{"formula": "(0001) face of beta-Si₃N₄ carrying 6.0 NH₂ sites and 6.0 NH sites per nm²", "case": "loss peak (mostly the bend of NH bonded to two Si) in the infrared difference spectrum (after less before, reacting groups only, field normal to the surface, 20 cm-1 line width) of the step N-H* + Si(nPr)Cl3 → N-Si(nPr)Cl2* + HCl, slab model with a cell area of 1.5 nm²", "xc": "r2SCAN+rVV10", "remark": "such values missed their lab check in r2SCAN+rVV10; the product may have lower forms", "ω_harm [cm-1]": 1220}
{"formula": "fully H-covered Si(111) surface (one terminal H per first-layer Si)", "case": "band of the rock of CH3 bonded to C (mixed with the C-C stretch of CH3 bonded to C; rock of CH3 bonded to N; the lower in wavenumber of 2 such; 3 modes per cell) at the reacting site after the step Si-H* + Hf(NEtMe)4 → Si-Hf(NEtMe)3* + HNEtMe, slab model with a cell area of 1.2 nm²", "xc": "rev-vdW-DF2", "remark": "the product may have lower forms", "intensity-weighted average harmonic wavenumber [cm-1]": 869}
{"formula": "gaseous CHFBr", "case": "name: bromofluoromethyl radical", "xc": "ωB97X-D3(BJ)", "harmonic normal-mode frequency no. 1 of 6 counted from the lowest [cm-1]": 343, "harmonic normal-mode frequency no. 2 of 6 counted from the lowest [cm-1]": 659, "harmonic normal-mode frequency no. 3 of 6 counted from the lowest [cm-1]": 774, "harmonic normal-mode frequency no. 4 of 6 counted from the lowest [cm-1]": 1197, "harmonic normal-mode frequency no. 5 of 6 counted from the lowest [cm-1]": 1299, "harmonic normal-mode frequency no. 6 of 6 counted from the lowest [cm-1]": 3199}
{"formula": "hydroxylated monoclinic HfO2(-111), with 2.3 terminal OH and 2.3 bridging OH per nm²", "case": "band of the O-H stretch of hydrogen-bonded OH bonded to two Hf (one mode per cell) at the reacting site after the step O-H* + O-HfCl3* → (O)2HfCl2* + HCl (earlier: HfCl4 binds at O-H and loses Cl as HCl), 1.3 nm² cell", "xc": "PBEsol", "remark": "such values missed their lab check in r2SCAN+rVV10; the product may have lower forms", "ω_harm [cm-1]": 2685}
{"formula": "monoclinic InGaZnO₄ (indium gallium zinc oxide)", "sg": "P2/m", "case": "vacancy–N defect pair (VO–NO), Ga and Zn ordered in rows, charge -1, C1 symmetry, local vibrational mode: the only one, mainly a stretch of Ga-N", "xc": "PBEsol at r2SCAN's lattice", "remark": "its lab check passed, but had no case like this", "harmonic vibrational wavenumber [cm-1]": 733}
{"formula": "cubic yttrium sesquioxide", "sg": "Ia3̄", "case": "N–Ge defect pair (NO–GeY), charge +4, C1 symmetry, local vibrational mode: the 2nd highest of 4 found about its light atoms, an asymmetric O-N-O stretch", "xc": "PBEsol at r2SCAN's lattice", "remark": "its lab check passed, but had no case like this", "harmonic vibrational wavenumber [cm-1]": 690}
{"formula": "hydroxyl-covered (0001) face of alpha-Al₂O₃ with 15.3 bridged OH groups/nm²", "case": "band of the Mo-O stretch of O bonded to Al and Mo (one mode per cell) at the reacting site before the step O-H* + O-MoF5* → (O)2MoF4* + HF (earlier: MoF6 binds at O-H and loses F as HF), slab model with a cell area of 1.4 nm²", "xc": "PBEsol", "remark": "such values missed their lab check in r2SCAN+rVV10", "ω_harm [cm-1]": 852}
{"formula": "bare GaAs(110)", "case": "band of the Ga-Cl stretch of Cl bonded to Ga (one mode per cell) at the reacting site after the step HfCl4 → HfCl3* + Cl*, slab model with a cell area of 1.4 nm²", "xc": "PBEsol", "remark": "the product may have lower forms", "ω_harm [cm-1]": 354}
{"formula": "alpha-cristobalite SiO₂ (101) surface carrying 4.9 × 10¹⁴ single silanols/cm²", "case": "band of the skeletal bend at CH bonded to two C and Hf (the lower in wavenumber of 2 such; 2 modes per cell) at the reacting site after the step O-H* + Hf(MeCp)2Me(OMe) → O-Hf(MeCp)2(OMe)* + CH4, slab model with a cell area of 1.6 nm²", "xc": "r2SCAN+rVV10", "remark": "such values missed their lab check in r2SCAN+rVV10; the product may have lower forms", "intensity-weighted average harmonic wavenumber [cm-1]": 625, "harmonic wavenumber ν̃ of the deuterated analogue (D instead of H) [cm-1]": 556}
{"formula": "4H-carborundum", "case": "Ti–C defect pair (TiSi–CSi), 4H polytype, charge 0, C1 symmetry, local vibrational mode: the 3rd highest of 5 found about its light atoms, in a phonon gap", "xc": "RPBE at r2SCAN's lattice", "remark": "its lab check passed, but had no case like this; the defect has a further local mode, which wasn't calculated", "harmonic vibrational wavenumber [cm-1]": 707}
{"formula": "clean Co(0001) surface", "case": "gain peak (mostly the antisymmetric C-H stretch of CH3 bonded to C) in the infrared difference spectrum (after less before, reacting groups only, field normal to the surface, 20 cm-1 line width) of the step EtSH → SEt* + H* (EtSH dissociates at a bond to H), slab model with a cell area of 0.8 nm²", "xc": "r2SCAN+rVV10", "remark": "such values missed their lab check in r2SCAN+rVV10; the product may have lower forms", "ω_harm [cm-1]": 3072}
{"formula": "monoclinic HfZrO₄ (hafnium zirconate)", "sg": "Pc", "case": "H interstitial (Hᵢ), polar orthorhombic phase, Hf and Zr in alternate (001) planes, charge +1, C1 symmetry, local vibrational mode: the highest of 3, mainly a stretch of O-H", "xc": "PBEsol at r2SCAN's lattice", "harmonic vibrational wavenumber [cm-1]": 3357}